Computed values

With HSE06 hybrid DFT, we obtain for Si$_{10}$C$_{9}$Br [Cm, No. 8] (close pair) (remark: doubtful: the cells may differ in a second way, such as a distortion that only some of them made, so their differences needn't come from the stated change) a calculated gap between filled and empty levels of 0.000 eV.

Calculations on a neutral Pt-on-Sn antisite (6-fold site) in Pt2AgSn4 [R-3m] (28-atom cell) with DFT (PBEsol) yield a mean outward shift of the defect site's first shell of neighbours of -0.073 Å and a largest shift of a host atom of 0.246 Å.

Calculations on the neutral As$_{Sb}$ defect in In$_{4}$PAsSb$_{2}$ [I$\bar{4}$2m, No. 121] (32-atom cell, from the pure elements) with PET-OMat-S+D3(BJ) (machine-learned potential) yield a formation energy of -0.30 eV.

With PET-OMAD-S (machine-learned potential), we obtain for Mg5La6Ag [Cmmm] (remark: doubtful: it relaxed to a cell whose proportions differ from the given one's by over 8%) a formation energy of -0.17 eV/atom.

Calculations on Ag16SiGe [C2/m] with PET-OMat-S (machine-learned potential) yield a shear modulus (Hill average) of 17.58 GPa, a Young's modulus (Hill average) of 49.42 GPa, a highest zone-centre vibration of the computed cell of 161.3 cm⁻¹, an energy of mixing from Ag8Ge and Ag8Si in the I4/mmm structure of 0.203 meV/atom, a Poisson's ratio (Hill average) of 0.406 and a longitudinal speed of sound in a polycrystal of 3.404 km/s.

With r2SCAN meta-GGA, we obtain for Pt3Ag [P-6m2] a lattice constant a of 2.761 Å and a lattice constant c of 9.502 Å.

Calculations on the Li$_{Cu}$ defect (site 1 of 2) in BaCu$_{3}$O$_{4}$ [Cmmm, No. 65] (16.7% Li) with HSEsol (remark: doubtful) yield a calculated widest gap near the Fermi level of 1.091 eV, a net spin moment of the cell of 2 μB and a largest spin moment on one atom of 0.647 μB.

With HSE06 hybrid DFT, we obtain for the Ti$_{Ta}$ defect in TaVAl$_{6}$ [P4/mmm, No. 123] (1 in 4) a density of states within about 0.4 eV of the Fermi level of 0.166 states/eV per atom.

With DFT (PBEsol), we obtain for RhCu$_{3}$Al$_{6}$(11$\bar{2}$0) surface [P3m1, No. 156] (8.3 Å film) (remark: doubtful) a density of states within about 0.2 eV of the Fermi level of 0.303 states/eV per atom.

With r2SCAN meta-GGA, we obtain for ZnVO$_{3}$ [Cmcm, No. 63] a largest spin moment on one atom of 0.794 μB.

Calculations on the Mg$_{W}$ defect (12-fold site) in beta-tungsten (1 in 32) with MS0 yield a density of states within about 0.4 eV of the Fermi level of 0.469 states/eV per atom.

With PET-OMAD-S (machine-learned potential), we obtain for the P$_{S}$ defect in BaCu$_{3}$S$_{3}$ [R$\bar{3}$, No. 148] (1 in 12) a substitution energy of 1.28 eV.

Calculations on Co10Ni3Pt3 [Imm2] with DFT (PBEsol) yield a volume of 11.4 Å³/atom.

Calculations on the neutral V$_{Pd}$ defect (4-fold site) in AgPd$_{2}$AuO$_{4}$ [P2/m, No. 10] (24-atom cell, from the pure elements) with MACE-MPA-0 (machine-learned potential) yield a formation energy of 1.91 eV.

Calculations on the Ta$_{Mo}$ defect (8-fold site) in Nb$_{4}$Mo$_{3}$Ru$_{7}$ [P2/m, No. 10] (1 in 6) with WC yield a density of states within about 0.4 eV of the Fermi level of 0.696 states/eV per atom.

With r2SCAN meta-GGA, we obtain for Ga substituting for B in LaNi4B [P6/mmm] (1 in 6) a density of states within about 0.4 eV of the Fermi level of 0.580 states/eV per atom.